Computed values

| Compound | Space group | Case | Theory | Remark | Result |
|---|---|---|---|---|---|
| Al2AuZr | #123 | neutral Au vacancy, supercell size: 32 atoms | r²SCAN+D3(BJ)+SOC | - | density of states within about 0.4 eV of the Fermi level 0.418 states/eV per atom |
| HgBa2O2Br2 | #12 | Te at the Br position, 1 in every 8 substituted | optPBE-vdW | doubtful: it includes the strain energy of another functional's geometry | substitution energy 3.07 eV |
| Y3Pd12Ag | P4/mmm | neutral Y vacancy (site 1 of 2), 32-atom cell | HSEsol | - | density of states within about 0.4 eV of the Fermi level 0.532 states/eV per atom |
| RbCN5O2 | #1 | Sr at the Rb position, 1 in every 4 substituted | r²SCAN | - | substitution energy -2.03 eV |
| SnIn5Sr3Ba2 | #187 | - | PBEsol | - | density of states within about 0.4 eV of the Fermi level 0.457 states/eV per atom |
| In2Hf | - | (010)-oriented film, about 14 Å thick, with aluminum in place of the outermost indium | SCAN+rVV10 | - | density of states within about 0.2 eV of the Fermi level 0.370 states/eV per atom |
| PbIn2F4 | - | neutral Pb on the In site in a sheet, 28-atom supercell, referenced to the pure elements | LDA | doubtful: it includes the strain energy of another functional's geometry | defect formation energy 1.58 eV |
| InIr2Mg | #225 | neutral Mg on the In site, 32-atom supercell, referenced to the pure elements | r²SCAN | doubtful | defect formation energy -0.02 eV |
| AlTl2NaF6 | #225 | (110) slab, 5.9 Å thick layer | HSE06 | - | mean distance to the nearest neighbour 2.018 Å; distance between the film's outermost nuclei 5.071 Å; shortest distance between two atoms 1.796 Å |
| Sc5Ti3N8 | R-3m | - | PBEsol | - | elastic constant C33 489.7 GPa; elastic constant C44 191.1 GPa; Poisson's ratio (Hill average) 0.197 |
| PdPt2Si4 | #166 | (10-11) slab, 9.9 Å thick layer | HISS | - | work function 5.07 eV |
| GaInNAs | #160 | (11-20) slab, 3.7 Å thick layer | r²SCAN+D3(BJ) | - | ionization energy 5.48 eV |